Formula	Space group	System	Method	Remark	Result
RhCl(CO)* → RhCl* + CO* on Rh(100)	-	-	RPBE//rev-vdW-DF2	-	E_TS − E_IS, with the adsorbed reactant as initial state 0.41 eV
amorphous In-Zn-O with In:Zn = 1:5	-	Zn atom (bonded to 4 O; 2.35 Å from the defect) (the higher in coupling of 2 such) at interstitial H (charge -1; as a hydroxyl; nearest metals Zn at 2.3 Å, Zn at 2.3 Å, Zn at 2.6 Å, In at 2.6 Å and In at 2.6 Å)	HSE06 on r2SCAN geometries	such values missed their lab check; a learned potential made the glass; metals trap two of the electrons, and in HSE06 such forms are almost never as stable as charge +1; the sign means little, as η is near 1	⁶⁷Zn quadrupole coupling constant (C_Q) -20.8 MHz
ordered Hf0.5Zr0.5O2	P2_1	substitutional potassium on the hafnium site (K(Hf)), chemically ordered alloy	DD-RSH-CAM	-	minimum K–O interatomic distance in charge state +2 2.43 angstrom; off-centre displacement of the K atom at charge +2 0.38 angstrom; minimum K–O interatomic distance in charge state +1 2.40 angstrom; off-centre displacement of the K atom at charge +1 0.40 angstrom; minimum K–O interatomic distance in charge state -1 2.40 angstrom; off-centre displacement of the K atom at charge -1 0.38 angstrom
monoclinic gallia	-	substitutional carbon on the oxygen site paired with an oxygen-site vacancy (C(O)–V(O)), 3-fold Ga-coordinated O site (mean distance 1.91 Å) and 4-fold Ga-coordinated O site (mean distance 2.01 Å), total magnetic moment 1 μB for q = +1 and 0 μB for q = 0, metastable configuration for q = 0	DD-r2SCAN + one-dimensional multiphonon theory with HSE06 coupling	one charge is never the lowest (negative U); other routes probably dominate; such values missed their lab check badly, and real capture can be far faster	direct multiphonon electron capture cross-section at room temperature, charge state +1 3.4e-15 cm²
(2×1)-reconstructed Si0.5Ge0.5(100) with each dimer atom capped by a single Cl	-	C atom (in C2H5; bonded to 2 H and C, and to Ge of the surface) of reacted GaEt3 (split into C4H10ClGa (with Cl from the slab, on Cl) and C2H5 (on Ge)), adsorbed at an areal density of 0.82/nm²	r2SCAN ΔSCF on r2SCAN+rVV10 geometries	its lab check passed, but had no case like this; one random arrangement of the alloy; other products may be lower	C 1s BE (vs. E_vac of the adsorbate-free surface, one-point calibration to experiment) 289.46 eV
amorphous 3:2:1 indium-gallium-zinc oxide	-	Ga atom (bonded to 5 O; to 4 O without the defect; 3.95 Å from the defect) at an O vacancy holding one H (charge +1; as H on metal; the missing O was bonded to 3 In and 1 Ga; nearest metals In at 2.1 Å, In at 2.3 Å, In at 2.3 Å, Ga at 2.4 Å and Ga at 3.7 Å)	HSE06 on r2SCAN geometries	such values missed their lab check; a learned potential made the glass	⁷¹Ga QCC (C_Q) -8.3 MHz
amorphous In-Ga oxide (In:Ga = 3:1)	-	In atom (with a share of the trapped electrons; neighbours O at 2.23, 2.27, 2.32, 2.35 and 2.39 Å; nearest metal In at 2.86 Å; 1.78 Å from the defect) at an O vacancy with one H 3.2 Å away (charge -1; as H on metal; the missing O was bonded to 4 In; the metals nearest to the vacant site are In at 1.8 Å, In at 1.8 Å, In at 2.4 Å, In at 3.8 Å and In at 3.8 Å)	LAK ΔSCF on r2SCAN geometries	not checked against measurements; a learned potential made the glass; metals trap two of the electrons, and in HSE06 such forms are almost never as stable as charge +1; without the cell's charged background, about 0.2 eV higher per unit of positive charge	In 3d chemical shift in binding energy, referenced to the average of all In sites in the defect-free film -0.17 eV
In-doped layered hexagonal GaN (16.7% of cation sites, layers held flat)	-	wz (0001) in-plane lattice, ε_∥ = +3%, 1 SQS, Ga40In8N48	r2SCAN+rVV10	-	effective coordination of Ga atoms 3.3; d_mean(Ga), bond length 1.913 angstrom; effective coordination of In atoms 4.1; d_mean(In), bond length 2.128 angstrom; effective coordination of N atoms 3.2; d_mean(N), bond length 1.933 angstrom
Si–Si bond rupture in aqueous medium with HF2⁻ as the etching species (silicon represented by the cluster Si(OH)3–SiF3)	-	3 additional explicit water molecules, 1 M etchant, associative mechanism	LC-ωPBE-D3(BJ)/SMD//B3LYP-D4	this method missed its lab check	ΔG of the reactant complex vs. separated reactants (25 °C) 8.8 kJ mol⁻¹; ΔG_TS1 relative to the sum of the isolated reactants (Si–F bond making, T = 25 °C) 34.8 kJ mol⁻¹; Gibbs energy change from the separated reactants to the first intermediate (adduct) at 25 °C 4.0 kJ mol⁻¹; ΔG(TS2, Si–Si cleavage) vs. separated reactants at 25 °C 31.8 kJ mol⁻¹; Gibbs free energy of the second intermediate (bond cleaved, new group on the central atom) relative to the separated reactants at 25 °C 9.5 kJ mol⁻¹; ΔG(separated reactants → TS3, 25 °C) for Si–O formation coupled with 2 H transfers 8.6 kJ mol⁻¹
InGaZnO4 (amorphous)	-	reaction Ga-O + NH3 → Ga-NH2 + H-O of one molecule with one Ga-O bond, single site chosen for a low-energy product: bond length 1.85 Å, Ga under attack bound to 5 O, departing O bound to 1 Ga and 2 In with angles of 97° and 150° to that bond	r2SCAN on r2SCAN+rVV10 geometries	barely checked against measurements; a learned potential made the glass; other bonds change too; probably about 0.2 eV too low, to judge by coupled cluster on molecules; the search is unsure in glasses with a metal; the attacked bond doesn't fully break; includes a lasting rearrangement of the glass	E_TS (vs. free gas + empty glass) 1.59 eV
polar Pca2_1 ZrO2(001) slab between the Ti faces of two TiN(111) electrodes shorted together	-	8 cation planes thick, rock-salt TiN strained to fit the film, abrupt single-domain model, polarization counted from cubic fluorite, with 1/2 O removed and 1/2 F added for each outermost cation at its top interface, at the top electrode	r2SCAN+rVV10	this method missed its lab check; a band edge is near the Fermi level in r2SCAN+rVV10, so carriers may spill into the film; electrons in the film probably pin an interface's barrier; includes any change in the interface's bonding	n-type SBH difference between polarization states (away from minus toward the electrode) 0.08 eV
atomic F adsorbed on Al/Cu-terminated η2-CuAl(001) (axes b < c < a)	-	-	detailed balance with unit sticking on RPBE//rev-vdW-DF2	the same calculation in rev-vdW-DF2 missed its lab check on binding energies	common logarithm of the desorption rate coefficient k_des in s⁻¹ at 200 °C -42.7; common logarithm of the desorption rate coefficient k_des in s⁻¹ at 300 °C -32.8; common logarithm of the desorption rate coefficient k_des in s⁻¹ at 400 °C -25.8
α-cristobalite SiO2(101) with a single-silanol surface concentration of 4.9 × 10¹⁴ cm⁻²	-	reaction Sn-O-H* + ZrCl4 → Sn-O-ZrCl3* + HCl (next cycle's ligand exchange; following O-H* + SnCl4 → O-SnCl3* + HCl and then O-SnCl3* + H2O → O-SnCl2(OH)* + HCl and then O-SnCl2(OH)* + H2O → O-SnCl(OH)2* + HCl and then O-SnCl(OH)2* + H2O → O-Sn(OH)3* + HCl; the grafted Sn is bonded to one O and one OH of the surface), calculated in a cell of 1.63 square nanometers	HSE06-D3(BJ)//r2SCAN+rVV10	r2SCAN+rVV10 missed its lab check on barriers; a lower path may exist; the starting surface has a lower form	transition-state energy above the adsorbed reactants 1.06 eV; energy of the transition state with respect to the infinitely separated reactants -0.79 eV; E(TS) − E(adsorbed products) 0.02 eV; overall activation energy (maximum energy increase from any state to any later state, including desorption) 1.43 eV
wurtzite GaN	P63mc	Al on Ga's site next to Li on Ga's site, charge -1, spin 1/2, about C1 symmetry, nucleus: Ga with 4 N at 1.93 to 1.97 Å, 1.94 Å from the atom with the most spin	PBEsol on HSE06 geometries	-	e²qQ/h for ⁶⁹Ga 14.0 MHz; Voronoi spin population of the atom -0.002 electrons
freestanding HfO2 membrane with (-101) faces and 8 cation layers, derived from the monoclinic P21/c polymorph	-	double-sided H2O adsorption, 5 per side per 35 Å² cell	LDA on r2SCAN+rVV10 geometries	not checked against measurements; some molecules are loosely bound and turn easily; sensitive to the arrangement of H	absolute value of the vacuum-level discontinuity across the film 0.00 eV
amorphous 1:4:1 indium-gallium-zinc oxide	-	Ga atom (bonded to 5 O at 1.86 to 2.12 Å), defect-free, melt-quenched sample 5	HSE06 on r2SCAN geometries	such values missed their lab check; a learned potential made the glass	⁷¹Ga QCC (C_Q) -29.9 MHz
interstitial H near the interface of GeO2 on Ge(001)	-	0.3 Å into the amorphous GeO2 from interface 2, bonded to 1 O at charge +1, bonded to 1 O at charge -1	HSE06 hybrid DFT	one site in one model; the H stays a proton, with its electrons on the stack's own atoms; this method missed its lab check	Fermi contact coupling of 73Ge at the atom carrying the most spin, charge state 0 -430.9 MHz
Co interstitial in a-Na2Si2O5	-	charge 0 e, most stable site in each amorphous cell, cell-averaged	r2SCAN meta-GGA	a learned potential made the glass	Bader effective charge of Co, positive for electron loss 0.34 e; total spin magnetic moment 1 Bohr magnetons
amorphous 2:3:1 indium-gallium-zinc oxide	-	O atom (bonded to 2 Ga and 1 Zn; 3.31 Å from the defect) at an O vacancy (charge +2; the missing O was bonded to 2 In and 1 Ga; nearest metals In at 1.7 Å, Ga at 2.1 Å, In at 2.5 Å, Ga at 2.8 Å and Zn at 3.0 Å)	HSE06 on r2SCAN geometries	such values missed their lab check; a learned potential made the glass; includes a lasting rearrangement of the glass	¹⁷O C_Q 5.88 MHz
α-aluminium oxide	-	substitutional nickel on the aluminum site (Ni(Al)), spin state with total moment 2 μB for defect charge -1 and 1 μB for defect charge -2	HISS	such values missed their lab check	0 K emission peak width (FWHM) for capture of a VBM hole by the -2 charge state 0.70 eV
Zn on Al's site near the interface of amorphous Al2O3 on amorphous InGaZnO4	-	0.4 Å into the amorphous Al2O3 from interface 2, at a site bonded to 4 O	TASK	one site in one model; shallow levels aren't counted	thermodynamically stable charge state with E_F at the valence band maximum of amorphous InGaZnO4 0.00 e; equilibrium defect charge in the n-type limit, E_F = E_C of amorphous InGaZnO4 -1 e
aqueous cleavage of the In-O bond of In(OH)2(H2O)-OZn(OH)(H2O)2 (a cluster model of an oxide of In, Ga, Zn or Sn, such as IGZO or ITO) by H2O2 (keeping its O-O bond)	-	microsolvated by 3 extra waters, 1 mol/L etchant, metal binds the entering ligand first	LC-ωPBE-D3(BJ)/SMD//B3LYP-D4	this method missed its lab check; includes the metal's uptake of water; the metal may hold too few waters; forms with a further bridge, which can be much lower, were left out	ΔG of the reactant complex vs. separated reactants (25 °C) -7.3 kJ mol⁻¹; ΔG_TS1 relative to the sum of the isolated reactants (In–O bond making, T = 25 °C) 3.7 kJ mol⁻¹; ΔG for forming the first intermediate, with the bond unbroken and a new non-water ligand on the metal, from the separate reactants at 25 °C 0.7 kJ mol⁻¹; free energy of intermediate 2, with the bond unbroken and a new non-aqua ligand on the metal centre, relative to the isolated reactants at 25 °C -7.2 kJ mol⁻¹; Gibbs free energy change from the isolated reactants to transition state 3 (indium–oxygen bond scission) at 25 °C 29.7 kJ mol⁻¹; G_rel of the product complex (25 °C, reference: infinitely separated reactants) 6.2 kJ mol⁻¹
Sc-doped polar orthorhombic ZrO2 (Pca2₁) with Sc on 12.5% of cation sites and charge-compensating vacancies on 3.12% of O sites	-	(001) film, ε_xx = ε_yy = +2%, single SQS cell (Zr28Sc4O62)	r2SCAN meta-GGA	not checked against measurements; the polar phase is strongly distorted	direction-averaged clamped-strain static permittivity 30.7; ε_zz^S (static, z along the film normal) 37.7; mean high-frequency relative permittivity 4.89; static k value along the long a-axis at fixed strain 22.2; clamped static relative permittivity along b 32.1; static k value along the polar c axis at fixed strain 37.7
Ir(CH2CHCH2)3* → Ir(CH2CHCH2)2* + CH2CHCH2* on Ir(100)	-	-	rev-vdW-DF2	this method puts whole depositions too far uphill	ΔE_r (each adsorbed species calculated separately) -4.16 eV